Calculations on the (112) surface plane of yttrium platinum borocarbide (No. 139) with r2SCAN yield a surface energy of 1.3 J m⁻². Calculations on CsSi₃As₃ (No. 55) with r2SCAN yield a cutoff MFP giving half of the total lattice thermal conductivity at room temperature by the BTE with the r2SCAN meta-GGA of 12.9 nm, a r2SCAN-BTE orientationally averaged lattice thermal conductivity at room temperature in the isotopically pure limit of 2.31 W/(m K), a fractional four-phonon contribution to the inverse lifetime of heat-carrying phonons at room temperature from Boltzmann transport theory at the r2SCAN level of 9.6 % and a r2SCAN gain in phonon thermal conductivity at room temperature with all elements monoisotopic of 1.2 %. Calculations on Ti₂Sn₃Si (No. 51) with r2SCAN yield a ρ of 6.79 g/cc, an energy relative to the most stable decomposition products of 249 meV atom⁻¹, an E_coh of 4.13 eV/atom and an electronic DOS g(EF) of 0.33 per eV per atom. Calculations on LaScGe₂O₇ (No. 14) (temperature: 300) with r2SCAN yield a r2SCAN BTE lattice thermal conductivity along c at room temperature of 3.55 W/(m K). With r²SCAN+rVV10, we obtain for Sc₃MgAu₄ (No. 229) an atomic volume of 19 Å3/atom. Calculations on BaCu8P4 (I4/m) with Meep, on r²SCAN yield a polarization extinction ratio (PER) of the wire grid at 193 nm of 22.3 dB and a transmission of the wire grid at 193 nm of 27 %. Calculations on Ti2VO4 (C2/m) with r²SCAN+U yield a theoretical E_gap of 1.2 eV. With HSE06, we obtain for Sr3SbBO3 (P63/mmc) a theoretical E_gap of 3.0 eV. With HSE06, we obtain for BeGeP2 (I-42d) a highest principal lattice thermal conductivity at room temperature from the Peierls–Boltzmann equation with the HSE06 hybrid functional of 72.91 W/(m K). With r2SCAN, we obtain for the (112) surface plane of LaIr₂Ge₂ (No. 129) a work function φ of 3.9 eV. Calculations on Ga₂SbP (No. 122) with r2SCAN yield a ρ of 5.03 g/cc, an energy relative to the most stable decomposition products of 37 meV atom⁻¹ and an E_coh of 3.24 eV/atom. With r²SCAN+U, we obtain for ScWO4 (Cmmm) a largest atomic magnetic moment of 0.45 μ_B, a magnetisation μ0M of 0.00 T and a ferromagnetic stabilization energy relative to the lowest competing magnetic order of -2 meV per magnetic atom. Calculations on Sr₃CaN₂Cl₂ (No. 8) with optB86b-vdW yield an E_form of -1.7 eV/atom. Calculations on Cs₃BP₂ (No. 15) with HSE06 yield a theoretical min. direct gap of 2.51 eV. With r2SCAN, we obtain for AuSnTe (Pca21) a spectral bandwidth of optical hyperbolicity of 0.00 eV, a chroma C* of 3, a lightness L* of 80, a red–green coordinate a* of 3, a yellowness (b*) of -1 and a minimum plasma energy over polarizations of 3.56 eV. With r²SCAN+U, we obtain for NiTiTeO6 (P42nm) a total magnetic moment per atom of 0.0 μB/atom. With Meep, on r²SCAN+U with the gap of HSE06, we obtain for Sr₃V₅O₁₂ (No. 230) a polarization extinction ratio (PER) of the wire grid at 365 nm of 6.6 dB and a transmission of the wire grid at 365 nm of 74 %. With r2SCAN, we obtain for the (221̄) surface plane of Ti₆In₂O (No. 12) a work function φ of 4.0 eV. Calculations on K₂LiCuF₆ (No. 225) (temperature: 300, mass of: Li, mass: 1.0) with Boltzmann equation in r²SCAN+U, with Li's mass set to 1 yield a mean phonon Γ/ω at room temperature (r2SCAN+U BTE, atomic mass of one species altered) of 4.57 %, a κC/(κP + κC) at room temperature (phonon BTE, r2SCAN+U, mass substitution on one element) of 10.92 %, a 4ph share of the total scattering rate of heat-carrying phonons at room temperature (r2SCAN+U phonon BTE, mass substitution on one element) of 14.9 % and a phonon MFP at 50% κL accumulation at room temperature from the r2SCAN+U BTE with the atomic mass of one element modified of 13.7 nm. With derived from HSE06, and from the Bethe-Salpeter equation (on r²SCAN's bands, from G0W0's gap), with any spin-orbit correction, we obtain for Sr₃Ge₂O₇ (No. 139) a lowest bright exciton energy (incl. any SOC shift) of 4.32 eV. With r2SCAN, we obtain for BaAg₂SiS₄ (No. 121) a ρ of 4.58 g/cc and an E_coh of 4.10 eV/atom. Calculations on the (103) surface of MgGa2PbAs4 (I-42m) with r²SCAN+rVV10 yield a surface energy of 0.7 J m⁻². With r²SCAN+U, with independent particles, we obtain for Cr₂GeO₆ (No. 136) a film extinction coefficient at 248 nm of 1.21 and an index of refraction of the film at 248 nm of 2.48. With HSE06, we obtain for Hf₃SnO₈ (No. 3) a total magnetic moment per atom of 0.0 μB/atom.